1. hafnium zirconate (HfZrO4) (Pc, No. 7), Ga_Hf-Ga_Hf pair, atomically ordered alloy: PBE0 (remark: the host may rearrange around Ga_Hf–Ga_Hf(0)) charge-state transition level (0/2-) referenced to the VBM 2.06 eV